First-principles data

* aqueous Ge(OGeH3)2(OH)-OGeH3 + HF + H3O⁺ reaction (Ge–O cleavage, GeO2 cluster model), 3 further explicit waters, etchant at 1 mol/L, its parts already together, associative path: ωB97M-V/SMD//B3LYP-D4 (remark: this method missed its lab check; the change with temperature is unreliable) activation free energy at 80 °C (largest rise from the reactants or any earlier minimum) 41.0 kJ mol⁻¹, log10 of the per-bond transition state theory rate in s⁻¹ at 80 °C with 1 M preformed etchant complex 6.8
* the aqueous cleavage of the Si-F bond of Si(OH)3-F by acid hydrolysis with H3O⁺, 4 further explicit waters, etchant at 1 mol/L, associative path: ωB97M-V/SMD//B3LYP-D4 (remark: this method missed its lab check; the change with temperature is unreliable; probably too high, as the hydronium must stay beside the bond) activation free energy at 80 °C (largest rise from the reactants or any earlier minimum) 102.0 kJ mol⁻¹, log10 of the Eyring rate constant per bond (s⁻¹) at 80 °C and 1 M etchant -2.2, activation free energy at 160 °C (largest rise from the reactants or any earlier minimum) 119.4 kJ mol⁻¹, log10 of the Eyring rate constant per bond (s⁻¹) at 160 °C and 1 M etchant -1.4
* the aqueous cleavage of the Sc-O bond of Sc(OH)F(H2O)-OSc(OH)2(H2O) (a cluster model of Sc2O3) by acid hydrolysis with H3O⁺, 3 further explicit waters, etchant at 1 mol/L, hydrolysis: ωB97M-V/SMD//B3LYP-D4 (remark: this method missed its lab check; the change with temperature is unreliable; the metal has fewer neighbors than in many solids, so may react far more easily than its film; the metal may hold too few waters; ωB97M-V's barriers on metals are below measured ones; forms with a further bridge, which can be much lower, were left out) activation free energy at 80 °C (largest rise from the reactants or any earlier minimum) 48.6 kJ mol⁻¹, log10 of the Eyring rate constant per bond (s⁻¹) at 80 °C and 1 M etchant 5.7, activation free energy at 160 °C (largest rise from the reactants or any earlier minimum) 50.2 kJ mol⁻¹, log10 of the Eyring rate constant per bond (s⁻¹) at 160 °C and 1 M etchant 6.9
* Si–N bond hydrolysis of the Si₃N₄ cluster model SiF3–N(SiH3)2 in water, assisted by CH₃COOH, 3 further explicit waters, etchant at 1 mol/L, associative path: ωB97M-V/SMD//B3LYP-D4 (remark: this method missed its lab check; the change with temperature is unreliable; ωB97M-V's Si-N barriers are far below those from measured etch rates) activation free energy at 80 °C (largest rise from the reactants or any earlier minimum) 46.3 kJ mol⁻¹, log10 of the Eyring rate constant per bond (s⁻¹) at 80 °C and 1 M etchant 6.0